Simulation summary

| crystal | symmetry | system | functional | remark | result |
|---|---|---|---|---|---|
| TaOsSb | F-43m | - | DFT (PBEsol) | - | K_0 206 GPa |
| V2ZnHg3Ga2 | Fmmm | - | r2SCAN meta-GGA | - | average distance from Hg to its 12 nearest neighbors 2.871 Å |
| Pb3Zr2TiO9 | P3m1 | - | HSE06 hybrid DFT | - | calculated widest gap in the density of states around E_F 4.018 eV; calculated ε(lowest unoccupied) − ε(highest occupied) 4.018 eV |
| HfFe2Al | P4/mmm | neutral Hf(Al) defect, calculated in a cell of 32 atoms | DFT (PBEsol) | - | mean density of states in a window of roughly ±0.4 eV centred on E_F 1.046 states/eV per atom; spin polarization near the Fermi level -28.19 %; max. atomic spin moment m_s 0.340 μ_B |
| Na2AuSb | Cmcm | P(Sb) defect, substitution level 1/8 | r2SCAN meta-GGA | - | cell length a 9.175 Å; b-axis lattice constant 7.468 Å; lattice constant c 5.854 Å; mean dopant-site bond length (CN = 2) 2.400 Å; volume change per atom -2.039 % |
| (10-10) NiAs-type niobium monosulfide surface | P63/mmc | film thickness 8.5 Å | DFT-LDA | doubtful: it includes the strain energy of another functional's geometry | surface energy σ 1.29 J/m² |
| InGa3N2Sb2 | R3m | (11-20) surface, 5.7 Å film | r2SCAN meta-GGA | - | calculated energy band gap 0.17 eV |
| Ca2AlGeAs | P21/m | (010) surface, 16.9 Å film | HSE06 hybrid DFT | - | surface energy σ 0.85 J/m² |
| Sn2WMo2S10 | P1 | neutral S(Mo) defect, pure-element reservoirs, 30-atom supercell | HSE06 hybrid DFT | doubtful: it includes the strain energy of another functional's geometry | energy of formation 5.66 eV |
| HfZr3Ir4Sb4 | P-42m | - | LAK | - | mean density of states in a window of roughly ±0.4 eV centred on E_F 0.192 states/eV per atom |
| Ga2NP | P1 | - | DFT (PBEsol) | doubtful: it relaxed to a cell whose proportions differ from the given one's by over 8% | hole effective mass (harmonic mean over directions) 0.430 m0 |
| Ba2AuN | R3m | - | BEEF-vdW | - | calculated energy band gap 0.94 eV |